Relaxed structures from a DFT study of the reaction TiCl3* → TiCl2* + Cl* (further dissociation; following TiCl4 → TiCl3* + Cl*; the grafted Ti is bonded to two O of the surface) on bare monoclinic ZrO2(-111)

They can include metastable forms and reference structures, such as a clean host or a free molecule. Learned potentials proposed many of the starting structures, and made any amorphous part.

A slab (Cl4O72TiZr36), relaxed in r2SCAN+rVV10 with the first 36 atoms held:
113
Lattice="11.9703 0 0 -4.9808 11.1149 0 0 0 25" pbc="T T F"
O 8.003 3.232 6
O 2.352 6.937 6
O -3.298 10.642 6
O 10.682 0.442 6.446
O 5.031 4.147 6.446
O -0.619 7.852 6.446
O 4.436 0.532 6.537
O -1.214 4.237 6.537
O 5.106 7.942 6.537
O 8.232 0.659 6.927
Zr 9.528 2.347 6.899
O 2.582 4.364 6.927
Zr 3.877 6.052 6.899
O -3.069 8.069 6.927
Zr -1.773 9.757 6.899
O 1.8 2.027 7.142
O 8.12 5.732 7.142
O 2.47 9.437 7.142
Zr 3.832 2.599 7.155
Zr -1.819 6.304 7.155
Zr 4.501 10.009 7.155
Zr 6.307 0.128 7.431
Zr 0.589 0.353 7.428
Zr 0.657 3.833 7.431
Zr 6.909 4.058 7.428
Zr 6.976 7.538 7.431
Zr 1.258 7.763 7.428
O 5.876 2.143 7.948
O 0.226 5.848 7.948
O 6.546 9.553 7.948
O -0.562 2.257 8.149
O 5.758 5.962 8.149
O 0.108 9.667 8.149
O 8.593 3.098 8.498
O 2.943 6.803 8.498
O -2.708 10.508 8.498
O 3.77 2.956 9.137
O -1.881 6.667 9.149
O 4.451 10.369 9.124
O 6.691 0.209 9.507
O 1.047 3.93 9.515
O 7.369 7.62 9.518
O 0.236 0.297 9.741
O 6.567 4.019 9.735
O 0.916 7.718 9.741
Zr 5.538 2.072 10.038
Zr -0.115 5.783 10.066
Zr 6.23 9.466 10.058
O 4.257 0.468 10.229
O -1.399 4.181 10.193
O 4.916 7.873 10.193
Zr -0.26 2.295 10.293
Zr 6.044 6.006 10.296
Zr 0.371 9.714 10.303
Zr 8.621 3.62 10.516
Zr 2.967 7.27 10.488
Zr -2.703 11.008 10.519
O 9.755 1.721 10.61
O 4.086 5.427 10.597
O -1.56 9.138 10.583
Zr 8.469 0.151 10.706
Zr 2.78 3.834 10.775
Zr -2.846 7.548 10.799
O 1.793 1.89 11.058
O 8.093 5.602 11.097
O 2.464 9.288 11.051
O 7.3 1.981 11.278
O 1.646 5.697 11.333
O -3.989 9.383 11.311
O 4.575 2.957 11.641
O 5.177 10.294 11.631
O -1.073 6.672 11.681
O -0.222 2.858 12.288
O 6.057 6.537 12.323
O 0.458 10.171 12.37
O 8.914 3.617 12.628
O -2.336 11.065 12.648
O 3.187 7.369 12.668
O 8.112 0.038 12.818
O 2.442 3.755 12.869
O -3.22 7.456 12.918
Zr 2.229 9.234 13.175
O 0.17 0.201 13.29
Zr 1.431 1.838 13.396
Zr 7.696 2.042 13.361
Zr 7.747 5.532 13.372
Zr 2.094 5.747 13.476
Zr -3.59 9.502 13.48
Zr 4.561 3.292 13.608
Zr 5.21 10.744 13.598
O 6.586 3.825 13.687
Zr -1.176 6.958 13.701
O 0.138 5.244 13.833
O 5.803 1.418 13.887
Zr -1.183 3.553 13.88
O 6.443 8.991 13.948
Zr -0.654 10.991 13.906
Zr 5.162 7.266 13.956
O 0.965 7.647 13.981
O -1.515 8.992 13.957
O 4.07 5.282 14.077
O 9.571 1.638 14.228
O 3.367 1.793 14.28
O -2.365 5.382 14.329
O 3.963 9.197 14.298
O 0.312 2.631 14.799
O 6.668 6.372 14.819
O 1.022 9.943 14.995
Cl -2.963 10.706 15.684
Ti 0.963 8.41 15.894
Cl 2.694 6.802 16.068
Cl -0.946 7.287 16.425
Cl 1.42 9.181 17.924

A slab (Cl4O72TiZr36), relaxed in r2SCAN+rVV10 with the first 36 atoms held:
113
Lattice="11.9703 0 0 -4.9808 11.1149 0 0 0 25" pbc="T T F"
O 8.003 3.232 6
O 2.352 6.937 6
O -3.298 10.642 6
O 10.682 0.442 6.446
O 5.031 4.147 6.446
O -0.619 7.852 6.446
O 4.436 0.532 6.537
O -1.214 4.237 6.537
O 5.106 7.942 6.537
O 8.232 0.659 6.927
Zr 9.528 2.347 6.899
O 2.582 4.364 6.927
Zr 3.877 6.052 6.899
O -3.069 8.069 6.927
Zr -1.773 9.757 6.899
O 1.8 2.027 7.142
O 8.12 5.732 7.142
O 2.47 9.437 7.142
Zr 3.832 2.599 7.155
Zr -1.819 6.304 7.155
Zr 4.501 10.009 7.155
Zr 6.307 0.128 7.431
Zr 0.589 0.353 7.428
Zr 0.657 3.833 7.431
Zr 6.909 4.058 7.428
Zr 6.976 7.538 7.431
Zr 1.258 7.763 7.428
O 5.876 2.143 7.948
O 0.226 5.848 7.948
O 6.546 9.553 7.948
O -0.562 2.257 8.149
O 5.758 5.962 8.149
O 0.108 9.667 8.149
O 8.593 3.098 8.498
O 2.943 6.803 8.498
O -2.708 10.508 8.498
O 3.764 2.946 9.134
O -1.873 6.663 9.136
O 4.44 10.362 9.14
O 6.69 0.207 9.512
O 1.05 3.923 9.514
O 7.359 7.626 9.518
O 0.244 0.298 9.739
O 6.563 4.013 9.736
O 0.908 7.708 9.734
Zr 5.548 2.068 10.042
Zr -0.099 5.77 10.062
Zr 6.191 9.483 10.07
O 4.255 0.462 10.24
O -1.397 4.177 10.185
O 4.923 7.87 10.228
Zr -0.264 2.295 10.283
Zr 6.045 5.999 10.309
Zr 0.375 9.699 10.27
Zr 8.619 3.606 10.51
Zr 2.971 7.269 10.501
Zr -2.693 11.005 10.512
O 9.758 1.729 10.596
O 4.087 5.429 10.577
O -1.573 9.122 10.58
Zr 8.476 0.155 10.763
Zr 2.787 3.843 10.78
Zr -2.858 7.527 10.752
O 2.44 9.291 11.044
O 1.793 1.874 11.075
O 8.105 5.595 11.066
O 7.313 1.984 11.28
O 1.665 5.702 11.323
O -4.013 9.384 11.323
O 4.555 2.973 11.616
O -1.121 6.618 11.661
O 5.222 10.353 11.677
O -0.212 2.861 12.278
O 0.374 10.096 12.344
O 6.084 6.442 12.355
O 8.884 3.655 12.647
O 3.304 7.417 12.691
O -2.374 11.006 12.665
O 8.107 0.031 12.855
O 2.438 3.74 12.884
O -3.199 7.453 12.873
Zr 2.123 9.154 13.157
Zr 7.782 5.482 13.349
Zr 1.436 1.861 13.374
Zr 7.696 2.048 13.416
Zr -3.674 9.436 13.398
Zr 2.088 5.79 13.503
O 0.837 7.628 13.473
O 0.234 0.153 13.59
O 5.697 1.391 13.593
Zr 4.539 3.218 13.594
Zr -1.139 7.006 13.636
O 6.57 3.788 13.714
Zr 5.22 10.785 13.725
Zr -1.162 3.579 13.877
O 0.148 5.278 13.898
O 6.32 8.919 13.897
Zr -0.611 10.958 13.857
O 4.137 5.207 13.975
Zr 5.165 7.096 14.037
O 9.694 1.692 14.054
O -2.317 5.437 14.332
O -1.746 9.077 14.293
O 3.313 1.677 14.362
O 3.698 9.365 14.574
O 0.349 2.667 14.784
O 6.728 6.301 14.845
O 1.227 10.114 14.924
Cl 2.745 6.816 15.781
Ti 2.74 10.27 15.937
Cl 7.378 1.488 16.086
Cl 5.123 10.868 16.411
Cl 2.246 9.503 17.922

A slab (Cl4O72TiZr36), relaxed in r2SCAN+rVV10 with the first 36 atoms held:
113
Lattice="11.9703 0 0 -4.9808 11.1149 0 0 0 25" pbc="T T F"
O 8.003 3.232 6
O 2.352 6.937 6
O -3.298 10.642 6
O 10.682 0.442 6.446
O 5.032 4.147 6.446
O -0.619 7.852 6.446
O 4.436 0.532 6.537
O -1.214 4.237 6.537
O 5.106 7.942 6.537
O 8.232 0.659 6.926
Zr 9.528 2.347 6.899
O 2.582 4.364 6.926
Zr 3.877 6.052 6.899
O -3.069 8.069 6.926
Zr -1.773 9.757 6.899
O 1.8 2.027 7.142
O 8.12 5.732 7.142
O 2.47 9.437 7.142
Zr 3.832 2.599 7.155
Zr -1.819 6.304 7.155
Zr 4.501 10.009 7.155
Zr 6.307 0.128 7.431
Zr 0.589 0.353 7.428
Zr 0.657 3.833 7.431
Zr 6.909 4.058 7.428
Zr 6.976 7.538 7.431
Zr 1.258 7.762 7.428
O 5.876 2.143 7.948
O 0.226 5.848 7.948
O 6.546 9.553 7.948
O -0.562 2.257 8.149
O 5.758 5.962 8.149
O 0.108 9.667 8.149
O 8.593 3.098 8.498
O 2.943 6.803 8.498
O -2.708 10.508 8.498
O 3.775 2.954 9.14
O -1.875 6.69 9.134
O 4.456 10.396 9.131
O 6.691 0.224 9.509
O 1.055 3.923 9.511
O 7.364 7.63 9.513
O 0.238 0.305 9.745
O 6.571 4.017 9.739
O 0.904 7.714 9.737
Zr 5.541 2.071 10.04
O -1.403 4.179 10.14
Zr -0.11 5.781 10.052
Zr 6.212 9.479 10.077
O 4.247 0.469 10.218
O 4.917 7.87 10.165
Zr -0.257 2.302 10.298
Zr 6.047 6.006 10.287
Zr 0.365 9.723 10.283
Zr 8.631 3.634 10.509
Zr 2.976 7.269 10.479
Zr -2.711 11.008 10.527
O 9.768 1.734 10.646
O 4.097 5.419 10.593
O -1.553 9.138 10.615
Zr 8.487 0.153 10.737
Zr 2.787 3.829 10.78
Zr -2.866 7.562 10.774
O 2.443 9.304 11.001
O 1.8 1.884 11.078
O 8.106 5.623 11.068
O 7.308 1.979 11.293
O 1.66 5.688 11.308
O -4.004 9.399 11.314
O -1.14 6.6 11.65
O 4.583 2.949 11.656
O 5.145 10.258 11.671
O -0.176 2.971 12.267
O 6.102 6.54 12.313
O 0.45 10.254 12.372
O 8.909 3.692 12.617
O 3.323 7.385 12.615
O -2.337 11.031 12.679
O 8.141 0.032 12.874
O 2.464 3.781 12.879
O -3.19 7.52 12.907
Zr 2.179 9.173 13.084
O 0.118 0.244 13.227
Zr 7.812 5.548 13.345
O 0.895 7.639 13.344
Zr 1.43 1.859 13.405
Zr 7.695 2.069 13.353
Zr 2.078 5.8 13.431
Zr -3.627 9.516 13.506
Zr 4.567 3.311 13.623
Zr -1.097 7.032 13.615
O 6.59 3.857 13.652
Zr 5.21 10.805 13.687
Zr -1.168 3.612 13.864
Zr 5.187 7.2 13.95
Zr -0.639 10.985 13.915
O 5.815 1.453 13.951
O 0.189 5.311 13.975
O 6.378 9.031 13.968
O 9.626 1.755 14.109
O 4.058 5.321 14.133
O -1.481 9.014 14.13
O 3.375 1.781 14.263
O -2.306 5.457 14.322
O 3.828 9.07 14.455
O 0.309 2.65 14.786
O 6.72 6.364 14.805
O 1.385 9.977 14.988
Cl -3.162 10.78 15.669
Cl 2.462 7.053 16.026
Ti 2.7 9.437 16.022
Cl 4.444 10.99 16.387
Cl 1.988 9.611 18.123

A slab (Cl4O72TiZr36), relaxed in r2SCAN+rVV10 with the first 36 atoms held:
113
Lattice="11.9703 0 0 -4.9808 11.1149 0 0 0 25" pbc="T T F"
O 8.003 3.232 6
O 2.352 6.937 6
O -3.298 10.642 6
O 10.682 0.442 6.446
O 5.031 4.147 6.446
O -0.619 7.852 6.446
O 4.436 0.532 6.537
O -1.214 4.237 6.537
O 5.106 7.942 6.537
O 8.232 0.659 6.927
Zr 9.528 2.347 6.899
O 2.582 4.364 6.927
Zr 3.877 6.052 6.899
O -3.069 8.069 6.927
Zr -1.773 9.757 6.899
O 1.8 2.027 7.142
O 8.12 5.732 7.142
O 2.47 9.437 7.142
Zr 3.832 2.599 7.155
Zr -1.819 6.304 7.155
Zr 4.501 10.009 7.155
Zr 6.307 0.128 7.431
Zr 0.589 0.353 7.428
Zr 0.657 3.833 7.431
Zr 6.909 4.058 7.428
Zr 6.976 7.538 7.431
Zr 1.258 7.763 7.428
O 5.876 2.143 7.948
O 0.226 5.848 7.948
O 6.546 9.553 7.948
O -0.562 2.257 8.149
O 5.758 5.962 8.149
O 0.108 9.667 8.149
O 8.593 3.098 8.498
O 2.943 6.803 8.498
O -2.708 10.508 8.498
O 3.775 2.954 9.14
O -1.875 6.69 9.134
O 4.456 10.396 9.131
O 6.691 0.223 9.509
O 1.055 3.923 9.511
O 7.364 7.63 9.514
O 0.238 0.305 9.744
O 6.571 4.016 9.739
O 0.904 7.714 9.737
Zr 5.541 2.071 10.04
O -1.403 4.179 10.141
Zr -0.11 5.781 10.052
Zr 6.212 9.479 10.077
O 4.247 0.469 10.218
O 4.917 7.87 10.165
Zr -0.257 2.302 10.298
Zr 6.046 6.006 10.287
Zr 0.365 9.723 10.283
Zr 8.63 3.633 10.509
Zr 2.976 7.268 10.479
Zr -2.71 11.007 10.527
O 9.768 1.734 10.646
O 4.097 5.419 10.593
O -1.554 9.138 10.615
Zr 8.487 0.153 10.736
Zr 2.787 3.829 10.781
Zr -2.866 7.561 10.774
O 2.443 9.303 11.001
O 1.8 1.883 11.078
O 8.106 5.622 11.069
O 7.309 1.98 11.293
O 1.66 5.688 11.308
O -4.004 9.399 11.314
O 4.583 2.949 11.657
O -1.14 6.6 11.651
O 5.145 10.257 11.671
O -0.176 2.97 12.267
O 6.102 6.54 12.313
O 0.45 10.254 12.372
O 8.91 3.691 12.617
O 3.323 7.384 12.615
O -2.336 11.031 12.68
O 8.141 0.032 12.873
O 2.464 3.78 12.88
O -3.19 7.52 12.908
Zr 2.179 9.173 13.083
O 0.118 0.243 13.227
Zr 7.812 5.548 13.346
O 0.895 7.639 13.346
Zr 1.43 1.859 13.406
Zr 7.695 2.07 13.353
Zr 2.078 5.799 13.431
Zr -3.627 9.516 13.506
Zr 4.567 3.311 13.624
Zr -1.096 7.032 13.615
O 6.59 3.857 13.653
Zr 5.21 10.805 13.686
Zr -1.169 3.612 13.865
Zr 5.186 7.2 13.95
Zr -0.638 10.984 13.915
O 5.815 1.452 13.951
O 0.189 5.311 13.976
O 6.379 9.03 13.968
O 9.626 1.755 14.111
O 4.057 5.321 14.133
O -1.481 9.013 14.132
O 3.375 1.781 14.264
O -2.306 5.457 14.322
O 3.829 9.071 14.453
O 0.309 2.649 14.787
O 6.719 6.364 14.806
O 1.386 9.977 14.985
Cl -3.164 10.781 15.669
Cl 2.468 7.055 16.029
Ti 2.699 9.439 16.022
Cl 4.447 10.986 16.39
Cl 1.97 9.624 18.115

A slab (Cl4O72TiZr36), relaxed in r2SCAN+rVV10 with the first 36 atoms held:
113
Lattice="11.9703 0 0 -4.9808 11.1149 0 0 0 25" pbc="T T F"
O 8.003 3.232 6
O 2.352 6.937 6
O -3.298 10.642 6
O 10.682 0.442 6.446
O 5.031 4.147 6.446
O -0.619 7.852 6.446
O 4.436 0.532 6.537
O -1.214 4.237 6.537
O 5.106 7.942 6.537
O 8.232 0.659 6.927
Zr 9.528 2.347 6.899
O 2.582 4.364 6.927
Zr 3.877 6.052 6.899
O -3.069 8.069 6.927
Zr -1.773 9.757 6.899
O 1.8 2.027 7.142
O 8.12 5.732 7.142
O 2.47 9.437 7.142
Zr 3.832 2.599 7.155
Zr -1.819 6.304 7.155
Zr 4.501 10.009 7.155
Zr 6.307 0.128 7.431
Zr 0.589 0.353 7.428
Zr 0.657 3.833 7.431
Zr 6.909 4.058 7.428
Zr 6.976 7.538 7.431
Zr 1.258 7.763 7.428
O 5.876 2.143 7.948
O 0.226 5.848 7.948
O 6.546 9.553 7.948
O -0.562 2.257 8.149
O 5.758 5.962 8.149
O 0.108 9.667 8.149
O 8.593 3.098 8.498
O 2.943 6.803 8.498
O -2.708 10.508 8.498
O 3.782 2.978 9.128
O -1.875 6.678 9.139
O 4.445 10.388 9.124
O 6.685 0.216 9.504
O 1.051 3.936 9.515
O 7.372 7.619 9.512
O 0.236 0.304 9.747
O 6.567 4.016 9.741
O 0.913 7.721 9.724
Zr -0.116 5.784 10.044
Zr 6.226 9.477 10.048
Zr 5.554 2.068 10.05
O 4.243 0.465 10.199
O -1.4 4.178 10.174
O 4.928 7.867 10.153
Zr -0.261 2.315 10.323
Zr 6.062 5.992 10.296
Zr 0.35 9.719 10.267
Zr 8.62 3.607 10.531
Zr 2.997 7.296 10.476
Zr -2.713 11.013 10.525
O 9.772 1.719 10.631
O -1.565 9.139 10.601
Zr 8.454 0.176 10.728
O 4.111 5.435 10.65
Zr 2.792 3.824 10.754
Zr -2.867 7.553 10.786
O 2.422 9.31 11.012
O 1.791 1.895 11.066
O 8.13 5.601 11.085
O 7.313 1.977 11.285
O 1.675 5.726 11.303
O -4.004 9.386 11.308
O 4.511 2.883 11.626
O -1.083 6.661 11.648
O 5.128 10.246 11.624
O -0.192 2.95 12.312
O 6.144 6.581 12.309
O 0.43 10.225 12.372
O 8.967 3.64 12.648
O 3.346 7.489 12.662
O -2.322 11.028 12.665
O 8.111 0.039 12.865
O 2.483 3.79 12.86
O -3.196 7.505 12.904
Zr 2.143 9.231 13.094
O 0.173 0.209 13.158
O 6.495 3.901 13.255
Zr 1.424 1.867 13.401
Zr 7.846 5.486 13.374
Zr 2.072 5.801 13.375
Zr 7.719 2.1 13.475
Zr -3.597 9.501 13.492
Zr 4.554 3.332 13.58
Zr -1.068 7.043 13.615
O 0.96 7.646 13.552
Zr 5.261 10.789 13.551
O 5.798 1.507 13.924
Zr 5.247 7.175 13.933
Zr -0.649 11.014 13.923
O 9.772 1.574 14.039
Zr -1.195 3.581 13.955
O 0.224 5.284 13.971
O 6.358 9.016 13.999
O -1.512 9.025 14.12
O 3.977 5.399 14.209
O 3.37 1.79 14.257
O -2.233 5.509 14.27
O 3.737 9.252 14.68
O 0.336 2.631 14.816
O 6.715 6.29 14.814
O 1.205 10.049 14.989
Cl 8.207 3.367 15.651
Cl -3.179 10.786 15.662
Ti 2.554 9.58 16.023
Cl 2.165 7.57 16.905
Cl 8.249 0.089 17.316

A slab (Cl4O72TiZr36), relaxed in r2SCAN+rVV10 with the first 36 atoms held:
113
Lattice="11.9703 0 0 -4.9808 11.1149 0 0 0 25" pbc="T T F"
O 8.003 3.232 6
O 2.352 6.937 6
O -3.298 10.642 6
O 10.682 0.442 6.446
O 5.031 4.147 6.446
O -0.619 7.852 6.446
O 4.436 0.532 6.537
O -1.214 4.237 6.537
O 5.106 7.942 6.537
O 8.232 0.659 6.927
Zr 9.528 2.347 6.899
O 2.582 4.364 6.927
Zr 3.877 6.052 6.899
O -3.069 8.069 6.927
Zr -1.773 9.757 6.899
O 1.8 2.027 7.142
O 8.12 5.732 7.142
O 2.47 9.437 7.142
Zr 3.832 2.599 7.155
Zr -1.819 6.304 7.155
Zr 4.501 10.009 7.155
Zr 6.307 0.128 7.431
Zr 0.589 0.353 7.428
Zr 0.657 3.833 7.431
Zr 6.909 4.058 7.428
Zr 6.976 7.538 7.431
Zr 1.258 7.763 7.428
O 5.876 2.143 7.948
O 0.226 5.848 7.948
O 6.546 9.553 7.948
O -0.562 2.257 8.149
O 5.758 5.962 8.149
O 0.108 9.667 8.149
O 8.593 3.098 8.498
O 2.943 6.803 8.498
O -2.708 10.508 8.498
O 3.776 2.969 9.141
O -1.869 6.684 9.135
O 4.444 10.362 9.114
O 6.676 0.217 9.501
O 1.061 3.938 9.522
O 7.365 7.616 9.51
O 0.245 0.307 9.741
O 6.562 4.017 9.726
O 0.903 7.717 9.73
Zr 5.545 2.073 10.043
O -1.398 4.175 10.145
Zr -0.103 5.783 10.052
Zr 6.215 9.474 10.052
O 4.246 0.461 10.228
O 4.927 7.865 10.179
Zr -0.259 2.305 10.295
Zr 6.038 5.994 10.293
Zr 0.372 9.71 10.298
Zr 8.624 3.611 10.503
Zr 2.974 7.33 10.513
Zr -2.704 11.001 10.525
O 9.77 1.735 10.63
O 4.092 5.441 10.637
O -1.558 9.122 10.63
Zr 8.45 0.163 10.691
Zr 2.79 3.849 10.781
Zr -2.874 7.546 10.766
O 1.817 1.88 11.078
O 8.108 5.594 11.059
O 2.397 9.314 11.065
O 7.299 2.004 11.286
O 1.682 5.743 11.331
O -4.024 9.373 11.315
O -1.163 6.569 11.65
O 5.159 10.283 11.607
O 4.572 2.93 11.652
O -0.127 2.99 12.261
O 6.097 6.45 12.343
O 0.441 10.267 12.388
O 8.948 3.682 12.648
O 8.136 0.067 12.73
O 3.388 7.56 12.698
O -2.394 10.987 12.664
O 2.47 3.801 12.879
O -3.256 7.471 12.888
O 0.144 0.216 13.211
Zr 7.845 5.487 13.311
O 0.859 7.656 13.26
Zr 2.098 9.238 13.287
Zr 1.48 1.837 13.368
Zr 7.806 2.062 13.427
Zr 2.095 5.869 13.443
O 6.561 3.765 13.522
Zr -3.687 9.491 13.479
Zr 4.555 3.367 13.597
Zr -1.116 7.021 13.599
Zr 5.195 10.835 13.557
Zr -1.088 3.616 13.874
Zr -0.692 10.887 13.938
O 9.811 1.7 13.954
O 0.243 5.342 14.017
Zr 5.237 7.085 14.026
O 6.183 9.012 14.012
O 4.075 5.27 14.106
O -1.625 8.968 14.082
O 3.491 1.75 14.181
O 6.069 1.156 14.313
O -2.266 5.445 14.306
O 0.391 2.646 14.77
O 6.781 6.255 14.828
O 3.461 10.342 14.948
O 0.879 9.889 14.969
Cl 2.932 7.451 15.539
Cl -3.145 10.819 15.63
Ti 7.012 0.018 15.705
Cl 7.962 2.278 16.093
Cl 1.688 10.784 17.864

A slab (Cl4O72TiZr36), relaxed in r2SCAN+rVV10 with the first 36 atoms held:
113
Lattice="11.9703 0 0 -4.9808 11.1149 0 0 0 25" pbc="T T F"
O 8.003 3.232 6
O 2.352 6.937 6
O -3.298 10.642 6
O 10.682 0.442 6.446
O 5.032 4.147 6.446
O -0.619 7.852 6.446
O 4.436 0.532 6.537
O -1.214 4.237 6.537
O 5.106 7.942 6.537
O 8.232 0.659 6.926
Zr 9.528 2.347 6.899
O 2.582 4.364 6.926
Zr 3.877 6.052 6.899
O -3.069 8.069 6.926
Zr -1.773 9.757 6.899
O 1.8 2.027 7.142
O 8.12 5.732 7.142
O 2.47 9.437 7.142
Zr 3.832 2.599 7.155
Zr -1.819 6.304 7.155
Zr 4.501 10.009 7.155
Zr 6.307 0.128 7.431
Zr 0.589 0.353 7.428
Zr 0.657 3.833 7.431
Zr 6.909 4.058 7.428
Zr 6.976 7.538 7.431
Zr 1.258 7.762 7.428
O 5.876 2.143 7.948
O 0.226 5.848 7.948
O 6.546 9.553 7.948
O -0.562 2.257 8.149
O 5.758 5.962 8.149
O 0.108 9.667 8.149
O 8.593 3.098 8.498
O 2.943 6.803 8.498
O -2.708 10.508 8.498
O 3.777 2.974 9.144
O -1.872 6.696 9.12
O 4.463 10.407 9.12
O 6.683 0.245 9.502
O 1.065 3.908 9.513
O 7.36 7.625 9.51
O 6.571 4.026 9.726
O 0.898 7.72 9.727
O 0.253 0.313 9.751
Zr 5.534 2.1 10.046
Zr -0.089 5.776 10.046
O -1.39 4.163 10.117
Zr 6.22 9.472 10.053
O 4.245 0.47 10.191
O 4.916 7.883 10.165
Zr -0.247 2.3 10.3
Zr 6.033 6.015 10.324
Zr 0.365 9.728 10.281
Zr 8.639 3.637 10.479
Zr 2.962 7.295 10.5
Zr -2.69 11.007 10.538
O 4.093 5.441 10.611
Zr 8.457 0.17 10.694
O 9.777 1.733 10.656
Zr -2.869 7.547 10.744
O -1.535 9.125 10.656
Zr 2.792 3.854 10.796
O 2.419 9.348 10.982
O 1.84 1.88 11.11
O 8.105 5.603 11.061
O 7.322 2.01 11.286
O 1.675 5.692 11.281
O -4.013 9.387 11.302
O -1.214 6.506 11.606
O 5.139 10.269 11.637
O 4.604 2.988 11.666
O -0.127 2.956 12.273
O 6.09 6.524 12.349
O 0.458 10.435 12.403
O 9.017 3.657 12.62
O 3.364 7.46 12.642
O -2.334 10.961 12.68
O 8.135 0.105 12.824
O 2.499 3.831 12.916
O -3.193 7.505 12.875
O 0.803 7.672 12.969
Zr 2.14 9.22 13.112
O 0.153 0.247 13.223
Zr 7.893 2.113 13.332
Zr 7.818 5.548 13.313
Zr 1.534 1.824 13.383
O 6.596 3.796 13.475
Zr 2.081 5.922 13.47
Zr -1.096 6.998 13.542
Zr -3.637 9.505 13.467
Zr 4.546 3.465 13.625
Zr 5.217 10.771 13.577
Zr -1.051 3.625 13.884
O 0.193 5.344 13.939
O 6.372 9.035 13.951
Zr -0.63 10.757 14.031
O 3.6 1.727 14.082
Zr 5.21 7.226 14.101
O 9.706 1.691 14.185
O 4.064 5.374 14.2
O -1.548 8.949 14.154
O -2.285 5.434 14.292
O 3.789 9.323 14.487
O 0.439 2.668 14.775
O 6.792 6.319 14.799
O 1.192 9.716 14.882
Cl 6.208 1.534 15.196
O 2.135 7.168 15.2
Cl -3.049 10.895 15.613
Ti 2.54 8.69 15.919
Cl 4.675 7.761 16.692
Cl 1.751 9.119 17.954
